At the r2SCAN ΔSCF on r2SCAN+rVV10 geometries level, a C atom (bonded to 3 H and Al; one of 2 alike) of intact adsorbed AlMe2Cl on TiN(111), with a full layer of O in the places of the next N, and H on one O in three (coverage 1.08 per nm²) (remark: its lab check passed, but had no case like this; an idealized termination; the hole is probably overscreened in this small cell) shows a core-level C 1s binding energy (from the Fermi level, calibrated to one measured line) of 283.76 eV.

According to PBEsol ΔSCF on r2SCAN+rVV10 geometries, a C atom (in C5H2F6O2; bonded to 3 F and C; one of 2 alike) of reacted hexafluoroacetylacetone (enol) (turned into C6H5F6O2 (with CH3 from the slab, on Si)) on SiO2 (amorphous, Si-CH3 coverage 4.1 nm⁻²) (surface concentration Γ = 0.69 nm⁻²) (remark: its lab check passed, but had no case like this; one small patch, and a learned potential made the glass; other products may be lower) has a core-level C 1s binding energy (from the vacuum level of the adsorbate-free surface, calibrated to one measured line) of 297.13 eV.

At the r2SCAN ΔSCF on r2SCAN+rVV10 geometries level, a C atom (in C6H16HfN2; bonded to 3 H and N; one of 2 alike) of the adsorbed product of the step O-H* + O-Hf(NEtMe)3* → (O)2Hf(NEtMe)2* + HNEtMe (earlier: Hf(NEtMe)4 binds at O-H and loses NEtMe as HNEtMe) on Si(100)-(2×1) with one OH and one H coadsorbed on each dimer in a non-alternating arrangement along the row (surface concentration Γ = 0.85 nm⁻²) (remark: its lab check passed, but had no case like this; the product may have lower forms) shows a core-level C 1s binding energy (from the vacuum level of the adsorbate-free surface, calibrated to one measured line) of 290.31 eV.

According to HSE06 ΔSCF on r2SCAN+rVV10 geometries, a C atom (bonded to 3 H and C) of intact adsorbed BuNH2 on amorphous Al2O3 bearing 7.2 OH groups per square nanometer (surface concentration Γ = 0.90 nm⁻²) (remark: one small patch, and a learned potential made the glass; the surface is metastable, as it has a lower form) has a core-level C 1s binding energy (from the vacuum level of the adsorbate-free surface, calibrated to one measured line) of 290.19 eV.

At the r2SCAN ΔSCF on r2SCAN+rVV10 geometries level, a C atom (in CH3; bonded to 3 H, and to 3 Ru of the surface) of the adsorbed product of the step NMe2* → NMe* + CH3* (earlier: NMe2 is adsorbed alone) on bare Ru(0001) slab (surface concentration Γ = 0.99 nm⁻²) (remark: its lab check passed, but had no case like this; the product may have lower forms) shows a core-level C 1s binding energy (from the Fermi level, calibrated to one measured line) of 284.16 eV.

At the HSE06 ΔSCF on r2SCAN+rVV10 geometries level, a C atom (bonded to 3 H and Si; one of 2 alike) of intact adsorbed SiMe2(NMe2)2 on hydroxyl-covered monoclinic ZrO2(-111) with a bridging OH density of 4.5 × 10¹⁴ cm⁻² (surface concentration Γ = 0.75 nm⁻²) (remark: its lab check passed, but had no case like this; a bond of the surface opens) shows a core-level C 1s binding energy (from the vacuum level of the adsorbate-free surface, calibrated to one measured line) of 289.61 eV.

According to RPBE ΔSCF on r2SCAN+rVV10 geometries, a C atom (in C11H13Hf; bonded to 3 H and Hf, and to Mo of the surface) of reacted HfCp2Me2 (split into C11H13Hf (on Mo) and CH3 (on Mo)) on bare Mo(110) (coverage 0.89 per nm²) (remark: its lab check passed, but had no case like this; other products may be lower) has a core-level C 1s binding energy (from the Fermi level, calibrated to one measured line) of 283.48 eV.

According to RPBE ΔSCF on r2SCAN+rVV10 geometries, a C atom (in CHO; bonded to H and O, and to O of the surface) of reacted HCHO (split into CHO (on Ir and O) and H (on Ir)) on Ir(111), with a quarter layer of O in fcc hollows (2×2) (coverage 0.98 per nm²) (remark: other products may be lower) has a core-level C 1s binding energy (from the Fermi level, calibrated to one measured line) of 286.81 eV.